DFT results

We ran r2SCAN meta-GGA on ZnMg₁₄Sb in #38 and found that its shortest Mg–Zn bond length is 3.05 Å, its shortest Mg–Sb bond length is 3.08 Å and its nearest-neighbour Mg–Mg distance is 3.09 Å.
We ran r2SCAN meta-GGA on Na4CaP2 in R-3m and found that its shortest Na–P bond length is 2.77 Å and its shortest Na–Ca bond length is 3.18 Å.
When AuPd₁₅Ni₄ in #123 is calculated with r2SCAN meta-GGA, the shortest Ni–Pd bond length is 2.68 Å, the nearest-neighbour Pd–Pd distance is 2.70 Å and the shortest Pd–Au bond length is 2.74 Å.
When Bi₅Pd₆Ca₃ in #71 is calculated with r2SCAN meta-GGA, the shortest Pd–Bi bond length is 2.75 Å and the shortest Ca–Pd bond length is 3.02 Å.
When Sr₂BaAs₆ in #65 is calculated with r2SCAN+rVV10, the nearest-neighbour As–As distance is 2.46 Å, the shortest Sr–As bond length is 3.25 Å and the shortest Ba–As bond length is 3.55 Å.
When TiRbSe₂S in #2 is calculated with r2SCAN+rVV10, the shortest Ti–S bond length is 2.32 Å, the shortest Ti–Se bond length is 2.39 Å, the nearest-neighbour Se–Se distance is 2.42 Å and the shortest Rb–S bond length is 3.40 Å.
We ran r2SCAN meta-GGA on TlIrP₂O₈ in #12 and found that its shortest P–O bond length is 1.48 Å, its shortest Ir–O bond length is 1.94 Å and its shortest Tl–O bond length is 2.89 Å.
When Ag₃Sc₂Y in #123 is calculated with r2SCAN meta-GGA, the shortest Sc–Ag bond length is 2.93 Å and the shortest Y–Ag bond length is 3.15 Å.
We ran r2SCAN meta-GGA on Sc₆TeSe₅ in #12 and found that its shortest Sc–Se bond length is 2.62 Å and its shortest Sc–Te bond length is 2.92 Å.
We ran r2SCAN meta-GGA on Nb₆C₂N in #164 and found that its shortest Nb–C bond length is 2.17 Å and its shortest Nb–N bond length is 2.17 Å.
We ran r2SCAN meta-GGA on GaPtScGe in #38 and found that its shortest Ga–Ge bond length is 2.54 Å, its shortest Pt–Ga bond length is 2.55 Å, its shortest Pt–Ge bond length is 2.57 Å and its shortest Sc–Pt bond length is 2.79 Å.
We ran r2SCAN+rVV10 on PdMgCsCl₆ in #5 and found that its shortest Pd–Cl bond length is 2.33 Å, its shortest Mg–Cl bond length is 2.43 Å and its shortest Cs–Cl bond length is 3.40 Å.
When AlNi₁₄V in #123 is calculated with r2SCAN meta-GGA, the nearest-neighbour Ni–Ni distance is 2.46 Å, the shortest Ni–Al bond length is 2.48 Å and the shortest V–Ni bond length is 2.48 Å.
We ran r2SCAN meta-GGA on La3Zn3Al8 in Immm and found that its shortest Zn–Al bond length is 2.57 Å, its nearest-neighbour Al–Al distance is 2.70 Å, its shortest La–Zn bond length is 3.22 Å and its shortest La–Al bond length is 3.24 Å.
When chalcopyrite ZnGeSb2 in I-42d is calculated with r2SCAN+rVV10, the shortest Zn–Sb bond length is 2.61 Å and the shortest Ge–Sb bond length is 2.65 Å.
When Pa₄MnO₁₀ in #87 is calculated with r2SCAN meta-GGA, the shortest Pa–O bond length is 2.29 Å and the shortest Mn–O bond length is 2.37 Å.